Simulation summary

HSE06 hybrid DFT run on extra hydrogen atom in an interstitial position near the SiO2/SiC(1-100) boundary (4H polytype), 5.6 Å into the amorphous SiO2 from interface 2, bonded to 1 O at charge +1, bonded to 1 Si at charge -1 (remark: one site in one model; shallow levels aren't counted) finished: stable charge state q at E_F = E_V (4H-SiC) = 1 e, stable charge state at the CBM of 4H-SiC = -1 e